Calculated properties

[r2SCAN] ordered FeGa0.5Al0.5 (space group Pm-3m, no. 221), neutral aluminum vacancy defect (site 2 of 2), 32-atom cell (remark: doubtful): net spin magnetic moment per cell = 35.27 Bohr magnetons
[vdW-DF-cx] GaRh2Ir4Mo (space group P4/mmm, no. 123) (remark: doubtful: it includes the strain energy of another functional's geometry): enthalpy of formation = -0.3 eV/atom
[vdW-DF2] InCaSr2N (space group P4/mmm, no. 123), lanthanum atom occupying a strontium lattice site, 1 in 16: near-Fermi-level density of states (DOS, window half-width ≈ 0.4 eV) = 0.851 states/eV per atom
[r2SCAN] ordered In0.2Ga0.8P0.8As0.2 (space group R3m, no. 160): calculated widest gap in the density of states around E_F = 1.400 eV, calculated HOMO-LUMO energy gap ΔE_HL = 1.400 eV
[PBEsol] Sc4O5 (space group I4/m, no. 87): near-Fermi-level density of states (DOS, window half-width ≈ 0.4 eV) = 0.296 states/eV per atom
[r²SCAN+SOC] D022 titanium trialuminide, platinum atom occupying an aluminum lattice site (site 2 of 2), 1 in 27: substitutional energy = -0.8 eV
[r2SCAN] SnGa6(101) (space group P4/nbm, no. 125), 7.1 Å film: surface energy = 0.5 J m⁻²
[N12] CuAg2FeO4 (space group P2/m, no. 10), neutral oxygen interstitial, 32-atom cell (remark: doubtful: the moment doesn't fit the electron count, so bands are partly filled on this k-mesh): net spin magnetic moment per cell = 8.521 Bohr magnetons, max. atomic spin moment m_s = 3.655 Bohr magnetons